the gas-phase reaction Hf(N(CH3)2)4 + SiH3NHSiH3 → Hf(N(SiH3)2)(N(CH3)2)3 + HN(CH3)2 (second reactant: a molecular model of an imide bridge; surface modeled: silicon nitride) was studied in ωB97X-D3(BJ), where its ΔS$_r$(T = 298 K, P = 1 bar) equals -18.1 J/(mol K) and its ZPE correction to ΔH$_{rxn}$ equals 7.8 kJ/mol.
A defect pair of a fluorine-on-oxygen substitution and a nitrogen-on-oxygen substitution in m-zirconia (charge 0, on the O site with 3 Zr at 2.05 to 2.16 Å and the O site with 4 Zr at 2.15 to 2.27 Å, atom: N with 4 Zr at 2.12 to 2.22 Å, 1 F at 2.55 Å and 3 O at 2.65 to 2.73 Å, part of the defect) was studied in r²SCAN, where its ground-state Bader charge of N equals -1.69 e.
H interstitial in amorphous In-Ga-Zn-O (In:Ga:Zn = 2:1:1) (171-atom sample no. 5) was studied in r²SCAN (remark: a learned potential made the glass; not checked against measurements; the RPA puts such levels lower in energy; the trap may ionise in a larger cell), where its E$_{CBM}$ − ε(+1/-1), each charge state in its own ground-state site equals -0.92 eV.
Within LAK ΔSCF on r²SCAN geometries, a Hf atom (bonded to 1 N at 1.99 Å and 5 O at 2.04 to 2.36 Å; bonded to the added N; 3.0 Å into the monoclinic HfO2(010) from the electrode's outer plane) at interstitial N (1.7 Å into the monoclinic HfO2(010) from the electrode's outer plane) in a stack of monoclinic HfO$_2$(010) slab contacted on both sides by TiN(001), with a surplus of 3.7 O atoms nm⁻² (remark: atoms' shifts narrowly missed their lab check; one small model of the interface; includes a wider rearrangement of the stack; the frozen core made Hf's shifts 21% too large in test molecules) is found to have a Hf 4f binding energy shift with respect to the same atom without the defect of -1.07 eV.
Within ωB97M(2)//PBE0-D3(BJ), gaseous WOF2 is found to have an energy of the triplet relative to the singlet of 30.5 kJ/mol.
the aqueous cleavage of the Si-N bond of Si(OH)3-N(SiH3)2 (a cluster model of silicon nitride) by HF with acetic acid (3 further explicit waters, etchant at 1 mol/L, its parts already together, associative path) was studied in LC-ωPBE-D3(BJ)/SMD//B3LYP-D4 (remark: this method missed its lab check), where its ΔG(separated reactants → product complex) at 25 °C equals -20.7 kJ/mol.
Within r²SCAN + Landauer transport, the N-terminated rock-salt TiN(111)/fcc Rh(111) interface (listed from the bottom up, matched at 7:9 surface cells, strained by up to 0.9%, each crystal's close-packed rows turned from the last one's by 19°) (remark: this method missed its lab check on sharp joins of pure metals; an idealized interface; it has moments that may be an artifact) is found to have a specific resistance (resistance × area) of 1.44 fΩ m², a mean electron reflection coefficient for incidence from the bottom TiN layer of 63.1 %, a 1 − T̄ for electrons incident from the upper Rh (T̄ = mean transmission probability) of 77.8 % and a G/A (Landauer) of 0.4894 ×10¹⁵ S/m².
Ca-substituted polar orthorhombic HfO$_2$ with Ca on 6.25% of cation sites and 3.12% of the O sites vacant to compensate it ((001) film at +2% biaxial strain, one quasi-random Hf30Ca2O62 cell) was studied in PBEsol (remark: not checked against measurements), where its direction-averaged clamped-strain static permittivity equals 24.5, its static dielectric constant normal to the film at fixed strain equals 25.2, its one third of the trace of the optical dielectric tensor equals 4.98, its ε$_a$ at fixed strain (static, long axis) equals 21.5, its ε$_b$ at fixed strain (static) equals 26.7 and its clamped static relative permittivity along the polar axis c equals 25.2.
Within r²SCAN ΔSCF on r²SCAN+rVV10 geometries, an F atom (in F5W; bonded to W, and to Ru of the surface; F-W 1.97 Å, F-surface Ru 2.21 Å; one of 2 alike) of the adsorbed product of the step WF6 → WF5* + F* on bare Ru(0001) (coverage 0.99 per nm²) (remark: its lab check passed, but had no case like this; the product may have lower forms) is found to have a F 1s BE (vs. E$_F$, one-point calibration to experiment) of 684.41 eV.
the gas-phase dissociative electron attachment e⁻ + Nb(NtBu)F3 → Nb(NtBu)F2 + F⁻ was studied in PBE0-D3(BJ)//ωB97X-D3(BJ) (remark: not checked against measurements), where its E$_{th}$ (thermochemical, 0 K) equals 2.85 eV.
Within optB88-vdW//rev-vdW-DF2, Hf(HCl)(NH) adsorbed on Hf/N-terminated HfN(100) (remark: the same calculation in rev-vdW-DF2 missed its lab check; the program warned about an electronic state; some starts fell apart, so it may be short-lived) is found to have a formation energy referenced to solid Hf and gas-phase HCl, NH$_3$ and H$_2$ of -0.29 eV.
monoclinic (P21/c) HfO2 with La on 12.5% of the cation sites, Ge on 6.25% of the cation sites and compensating vacancies on 3.12% of the O sites (stress-free, one quasi-random Hf26La4Ge2O62 cell) was studied in PBEsol, where its direction-averaged clamped-strain static permittivity equals 20.5, its ε$_{min}$^S (static, smallest principal value) equals 16.8, its middle eigenvalue of the static dielectric tensor at fixed strain equals 21.4 and its greatest principal value of the static relative permittivity tensor at zero strain change equals 23.5.
Within transition-state theory on r²SCAN-D4//PBE0-D3(BJ), the gas-phase reaction AlCp3 + H2O → AlCp2(OH) + CpH (remark: not checked against measurements; the reactants first form a complex; the barrier from the reactants' complex may be much higher) is found to have a log10 of the rate per molecule in s⁻¹ at a co-reactant partial pressure of 100 Pa and 200 °C of 6.1, a log10 of the rate per molecule in s⁻¹ at a co-reactant partial pressure of 100 Pa and 300 °C of 5.3 and a log10 of the rate per molecule in s⁻¹ at a co-reactant partial pressure of 100 Pa and 400 °C of 4.7.
C$_2$H$_5$ adsorbed on Al/Rh-terminated RhAl(110) (1.01 nm² cell) was studied in RPBE//rev-vdW-DF2 (remark: not checked against measurements; at best metastable in rev-vdW-DF2; a forced packing, past saturation), where its average formation energy per adsorbate with respect to CH$_4$ and H$_2$ gases, 11.9 adsorbates/nm² equals 4.34 eV.
Within harmonic transition-state theory on r²SCAN+rVV10//rev-vdW-DF2, the SiH$_2$* → SiH* + H* step on the Si-terminated PtSi(011) slab (axes b < a < c) (remark: the same calculation in rev-vdW-DF2 missed its lab check on barriers) is found to have a lg(k$_{fwd}$/s⁻¹) at 200 °C of 6.9, a lg(k$_{fwd}$/s⁻¹) at 300 °C of 7.9, a lg(k$_{fwd}$/s⁻¹) at 400 °C of 8.7 and a 300 °C reverse rate constant per site at unit coverages, log10(k/s⁻¹) of 4.3.
Within RPBE//rev-vdW-DF2, the decomposition of surface-bound CCCH(O)O to surface-bound CCCHO and oxygen adatom on Mo(321) (remark: not checked against measurements) is found to have a reaction energy at infinite separation of the adsorbed species of -1.67 eV.